Computed values

DFT-PBE predicts that Al6As2PSb3 in Cm (remark: doubtful: it includes the strain energy of another functional's geometry) has a mixing energy relative to Al2AsSb and Al2PSb in the R3m structure of -0.458 meV/atom.

DFT-PBE gives Al6AsP2Sb3 in Cm (remark: doubtful: it includes the strain energy of another functional's geometry) a mixing energy relative to Al2AsSb and Al2PSb in the R3m structure of -0.471 meV/atom.